monoclinic Ag2F6GaNa (P21/c, No. 14) by DFT-r2SCAN -> F 2p orbital occupancy per atom 5.6, normalized first moment of the occupied F 2p projected density of states about the VBM -3.57 eV
KReO4 (I41/a) by DFT-r2SCAN -> electric field gradient V_zz at K -0.81 ×10²¹ V/m², asymmetry parameter of the electric field gradient at K 0.00, K quadrupolar coupling magnitude 1.19 MHz, highest K NQR frequency 0.593 MHz, electric field gradient V_zz at Re 3.77 ×10²¹ V/m², asymmetry parameter of the electric field gradient at Re 0.00
orthorhombic Ba3Bi2O (Pbam, No. 55) by r2SCAN+rVV10 -> O 2p orbital occupancy per atom 5.3, normalized first moment of the occupied O 2p projected density of states about the VBM -2.64 eV
monoclinic F10NaV3 (C2/c, No. 15) by r2SCAN+U -> fully spin-polarised energy range at the top of the valence band 3.26 eV, onset of opposite-spin states above the bottom of the conduction band 1.32 eV
rhombohedral CaISbYb (R3m, No. 160) by r2SCAN+rVV10 -> d_NN(Yb–Sb) 3.05 Å, d_NN(Ca–Sb) 3.07 Å, d_NN(Yb–I) 3.35 Å
tetragonal Ir9VW2 (P4/mmm, No. 123) by DFT-r2SCAN -> Fermi-level DOS projected onto V 3d orbitals (per eV per V atom) 1.57, Fermi-level DOS projected onto W 5d orbitals (per eV per W atom) 0.63, Fermi-level DOS projected onto Ir 5d orbitals (per eV per Ir atom) 0.37
cubic AuHfInPd (F-43m, No. 216) by DFT-r2SCAN -> d_NN(Hf–Au) 2.87 Å, d_NN(Hf–Pd) 2.87 Å, d_NN(Pd–In) 2.87 Å
rhombohedral CuF12K6 (R-3, No. 148) by DFT-r2SCAN -> density-of-states mass of conduction electrons 4.8 m_0, effective density of states in the conduction band at room temperature 2.6e+20 per cm³, splitting between the lowest CB and the next like-spin CB 0.05 eV, hole density-of-states effective mass 21 m_0, N_V (300 K) 2.5e+21 per cm³, ΔE to next VB (same spin) 0.00 eV
tetragonal AgTaZn2 (P4/mmm, No. 123) by DFT-r2SCAN -> bulk elastic modulus 137 GPa
Ca5PuTe6 (C2/m) by r2SCAN+rVV10 -> Pu 6d orbital occupancy per atom 1.9, Pu 5f orbital occupancy per atom 5.8, plutonium 5f band centre (filled states only, Fermi level at zero) -0.62 eV, Te 5s orbital occupancy per atom 1.8, tellurium 5s band centre (filled states only, Fermi level at zero) -12.07 eV, Te 5p orbital occupancy per atom 5.2
LaIrF7 (P21/c) by DFT-r2SCAN -> atomic volume 15.9 Å³ per atom
CoPt5 (P4/mmm) by DFT-r2SCAN -> average Bader charge of Co 0.64 e, average Bader charge of Pt -0.13 e
monoclinic EuHIO (C2/m, No. 12) by r2SCAN shifted to the HSE06 gap -> long-wavelength refractive index 1.89, electronic contribution to the dielectric constant 3.56, RI at 589 nm 1.96, Δn(λ → ∞) 0.017, refractive-index anisotropy at 589 nm 0.012, photon energy at which the direct absorption coefficient reaches 1 μm⁻¹ 3.10 eV
tetragonal Ca4In16Ni3 (P4/mmm, No. 123) by DFT-r2SCAN -> modulus of rigidity (G) 28.9 GPa, Young's modulus 74.2 GPa, ν 0.29, calculated density 6.81 g/cm³, bulk modulus B 57.5 GPa, universal anisotropic index 0.14
Na2AgCeBr6 (C2) by r2SCAN+U -> average Bader charge of Na 0.88 e, average Bader charge of Ag 0.55 e, average Bader charge of Ce 1.99 e, average Bader charge of Br -0.72 e
monoclinic Pt8V2W (C2/m, No. 12) by DFT-r2SCAN -> electric field gradient V_zz at V 1.72 ×10²¹ V/m², asymmetry parameter of the electric field gradient at V 0.92, V quadrupolar coupling magnitude 2.16 MHz, highest V NQR frequency 0.421 MHz, electric field gradient V_zz at W -2.47 ×10²¹ V/m², asymmetry parameter of the electric field gradient at W 0.02
trigonal BaMgPt2Si2 (P-3m1, No. 164) by DFT-r2SCAN -> D(E_F) with spin-orbit interaction 0.43 per eV per atom
tetragonal Ni9SnTi2 (P4/mmm, No. 123) by DFT-r2SCAN -> atomic volume 11.8 Å³ per atom
monoclinic Al2Ba3Cu4 (C2/m, No. 12) by DFT-r2SCAN -> Ba 5p orbital occupancy per atom 6.0, barium 5p band centre (filled states only, Fermi level at zero) -14.10 eV, Cu 3d orbital occupancy per atom 9.8, copper 3d band centre (filled states only, Fermi level at zero) -3.07 eV, Al 3p orbital occupancy per atom 3.1, aluminum 3p band centre (filled states only, Fermi level at zero) -2.06 eV
trigonal BaBr6LiSc (P-31c, No. 163) by r2SCAN+rVV10 -> electron band mass 15.00 m_0
NiPt2In4 (R-3m) by DFT-r2SCAN -> Re ε_r at 633 nm wavelength -10, absorptive part ε_2 of the complex permittivity for 633 nm light 17
orthorhombic CoFe3 (Immm, No. 71) by DFT-r2SCAN -> elastic constant C44 67.4 GPa, elastic constant C55 119 GPa, elastic constant C66 145 GPa
rhombohedral Ga3MgPd4 (R-3m, No. 166) by DFT-r2SCAN -> Fermi-level DOS projected onto Pd 4d orbitals (per eV per Pd atom) 0.21, Fermi-level DOS projected onto Ga 4s orbitals (per eV per Ga atom) 0.089, Fermi-level DOS projected onto Ga 4p orbitals (per eV per Ga atom) 0.31
CaYPd4Sn2 (P-6m2) by DFT-r2SCAN -> average Bader charge of Ca 1.41 e, average Bader charge of Y 1.80 e, average Bader charge of Pd -0.89 e, average Bader charge of Sn 0.18 e